Ta5Au3 (space group P4/mmm)
functional: HSE06
density of states within about 0.2 eV of the Fermi level: 0.492 states/eV per atom

CaGa4O7 (space group C2/c), +1.5% [010] uniaxial strain, lateral dimensions fixed
functional: DD-r2SCANH
theoretical smallest direct gap: 5.813 eV